Simulation summary

Task: estimate the DFT (LDA) result for Zr$_8$C$_4$O (space group P$\bar{4}$m2, #115).
Answer: density of states N(E) averaged over approximately E$_F$ ± 0.4 eV 0.546 states/eV per atom

Task: estimate the optB86b-vdW result for Co$_3$Ni$_5$Ge$_8$ (space group Pm, #6).
Answer: density of states N(E) averaged over approximately E$_F$ ± 0.4 eV 0.412 states/eV per atom

Task: estimate the DFT-PBEsol result for a (001) slab of NbGe (approx. thickness 10 Å, Ti instead of the outermost Nb).
Answer: density of states N(E) averaged over approximately E$_F$ ± 0.2 eV 0.645 states/eV per atom

Q: What does DFT-r2SCAN give for Hf$_5$Bi$_4$(001) surface (space group I4/m, #87) (thickness t = 5.7 Å)?
A: The E$_{surf}$ is 1.1 J m-2.

Task: estimate the DFT-HSE06 result for a (100) slab of BaPdInSn$_2$ (ca. 10 Å thick, in the ordered crystal's own setting, outermost In sites occupied by Cd) (remark: doubtful).
Answer: density of states N(E) averaged over approximately E$_F$ ± 0.2 eV 0.290 states/eV per atom

Task: estimate the r2SCAN+D4 result for La substituting for Ca in SrCaO4 (space group C2) (1 in 9).
Answer: total spin moment per cell 1 Bohr magnetons and maximum local spin moment 0.521 Bohr magnetons

Q: What does r2SCAN+D3(BJ) give for a two-dimensional (2D) nanosheet of CdAt$_2$ (space group R$\bar{3}$m, #166) (N = 4 layers)?
A: The theoretical direct gap E$_g$,dir is 2.025 eV.

Task: estimate the PBEsol+D3(BJ) result for MgAuAg$_3$ (space group Cmcm, #63) (remark: doubtful: it includes the strain energy of another functional's geometry).
Answer: formation enthalpy -0.2 eV/atom

Task: estimate the vdW-DF-cx result for a neutral vacant gold site in Sr$_2$IrAuIn$_4$ (space group Amm2, #38) (supercell size: 32 atoms).
Answer: density of states N(E) averaged over approximately E$_F$ ± 0.4 eV 0.504 states/eV per atom

Q: What does DFT (LDA) give for a (10$\bar{1}$0) slab of TiCr$_2$ (approx. thickness 8 Å, Mn instead of the outermost Cr)?
A: The density of states N(E) averaged over approximately E$_F$ ± 0.2 eV is 1.150 states/eV per atom, the spin polarization near the Fermi level is 0.28 % and the maximum local spin moment is 2.742 Bohr magnetons.

Task: estimate the DFT-HSE06 result for substitutional niobium on the zirconium site (site 1 of 2) in Hf$_4$Zr$_3$Ti (space group Pmn2$_1$, #31) (1 out of 12).
Answer: density of states N(E) averaged over approximately E$_F$ ± 0.4 eV 0.690 states/eV per atom

Q: What does r2SCAN+rVV10 give for SrGeOSe$_2$(100) surface (space group P2$_1$2$_1$2$_1$, #19) (thickness t = 4.6 Å)?
A: The E$_{surf}$ is 0.5 J m-2.